Computed values

According to r2SCAN ΔSCF on r2SCAN+rVV10 geometries, a surface Al atom (bonded to 5 O, and to N of the adsorbate; 0.9 Å below the adsorbate-free surface's top heavy atom) beside the adsorbed product of the step OH* + aniline → NHPh* + H2O on α-Al2O3 (0001) (hydroxylated, bridging OH: 15.3 nm⁻²) (surface concentration Γ = 0.73 nm⁻²) (remark: the product may have lower forms) has an aluminum 2p3/2 core-electron binding energy shift (ΔCEBE) from the same level in the substrate of -0.31 eV, an Al 2p3/2 initial-state shift vs. the substrate line of -0.30 eV and an Al 2p3/2 core-level shift from the substrate line (final-state part only) of -0.01 eV.

At the PBEsol ΔSCF on r2SCAN+rVV10 geometries level, an Al atom (in C6H19AlHfN3O2; bonded to 2 O, and to 2 O of the surface) of the adsorbed product of the step Al-O-H* + Hf(NMe2)4 → Al-O-Hf(NMe2)3* + HNMe2 (earlier: AlMe3 monomer binds at O-H and loses Me as CH4, then H2O replaces the grafted group's Me with OH, releasing CH4 (twice)) on α-cristobalite SiO2(101) with 4.9 single silanols per nm² (coverage 0.61 per nm²) (remark: not checked against measurements; the product may have lower forms) shows a ΔBE(Al 2p3/2) vs. Al bonded to 3 C in AlMe3(g) of 0.50 eV.

According to PBEsol ΔSCF on r2SCAN+rVV10 geometries, a surface Al atom (bonded to 3 N, and to Cl of the adsorbate; 1.8 Å below the adsorbate-free surface's top heavy atom) beside reacted AlCl3 (split into AlCl2 (on Al and F) and Cl (on Al)) on F/AlN(0001) at θ = 0.75 F per surface Al (surface concentration Γ = 1.00 nm⁻²) (remark: its lab check passed, but had no case like this; the slab has an unscreened polarization field; the slab's own field lowers the top's lines by roughly 0.55 eV against the substrate's; other products may be lower) has an aluminum 2p3/2 core-electron binding energy shift (ΔCEBE) from the same level in the substrate of 0.31 eV.

According to RPBE ΔSCF on r2SCAN+rVV10 geometries, a surface Al atom (bonded to 6 Ni and 2 Al, and to N of the adsorbate; 0.3 Å above the adsorbate-free surface's top heavy atom; one of 2 alike) beside intact adsorbed SiMe2(NMe2)2 on bare NiAl(110) (coverage 1.08 per nm²) (remark: its lab check passed, but had no case like this) has an aluminum 2p3/2 core-electron binding energy shift (ΔCEBE) from the same level in the substrate of 0.26 eV.